DFT results

DFT-PBEsol run on Al1 Mo4 S8 [F-43m, No. 216], point defect Ti_{Mo}, sublattice concentration 1/8 finished: length of lattice vector a = 9.681 Å, average of the 9 shortest interatomic distances from the doping site = 2.632 Å, relative change in volume per atom = 0.568 %
DFT (r2SCAN) run on Mo1 P1 [P3m1, No. 156], point defect Fe_{Mo}, sublattice concentration 1/18 finished: length of lattice vector a = 3.229 Å, lattice parameter c = 3.178 Å, average of the 6 shortest interatomic distances from the doping site = 2.417 Å, relative change in volume per atom = -0.511 %